Simulation summary

reaction Ru(EtCp)2* → Ru(cyclo[C(CHCH3)CHCHCHCH])(EtCp)* + H* on Ru(0001) precovered with 1.3 (EtCp) per nm², in-plane cell area 1.59 nm² by rev-vdW-DF2 => length of the breaking C-H bond in the transition state 1.44 angstrom, magnitude of the TS imaginary frequency with the slab atoms held fixed 830 cm^-1, net atomic Bader charges summed over the adsorbate in the transition state -0.18 e, ΔZPE‡ (forward) -0.15 eV